Simulation summary

Q: What does PBE+D3(BJ) give for a sheet of Hf3SSe3Te2 (Cm) (2-layer)?
A: The density of states within about 0.2 eV of the Fermi level is 0.163 states/eV per atom.

Q: What does PBE give for the LiRuGa2(1 1 0) surface (Fm-3m) (film 10.7 angstroms in thickness)?
A: The density of states within about 0.2 eV of the Fermi level is 0.455 states/eV per atom.